Computed values

crystal	case	method	remark	O 1s XPS binding energy shift (initial-state approximation) referenced to the mean of all O sites in the defect-free film [eV]	initial-state O 1s core-level shift (CLS) from the same atom's binding energy in the pristine structure [eV]
amorphous InGaZnO4	O atom (bonded to 2 Ga and 2 Zn; to 1 In, 2 Ga and 2 Zn without the defect; 2.69 Å from the defect) at an O vacancy holding one H (charge -1; as H on metal; the missing O was bonded to 1 In and 3 Ga; nearest metals Ga at 2.0 Å, Ga at 2.2 Å, Ga at 2.5 Å, In at 2.5 Å and In at 2.9 Å)	DFT-r2SCAN	not checked against measurements; a learned potential made the glass; metals trap two of the electrons, and in HSE06 such forms are almost never as stable as charge +1; without the cell's charged background, about 0.2 eV higher per unit of positive charge; with the core hole its sign may differ	-0.05	0.04